Calculated properties

Calculations on RhCu2Al3 (P4/mmm, no. 123) with r²SCAN yield a density of states N(E) averaged over approximately E_F ± 0.4 eV of 0.312 states/eV per atom.
With HSE, we obtain for Cu4ZnCdGe2S4Te4 (P1, no. 1) a calculated VBM–CBM gap of 1.0 eV.
With r²SCAN+D3(BJ), we obtain for a neutral Zn_Sc center (next to 4 Al, 3 Pd and 1 Zn) in Sc4PdZnAl2 (R-3m, no. 166) (32-site supercell, all Δμ = 0 relative to the elemental phases) a defect formation energy of 0.8 eV.
With r²SCAN, we obtain for Hf4ZnAlN2 (P-6m2, no. 187) a calculated VBM–CBM gap of 0.0 eV.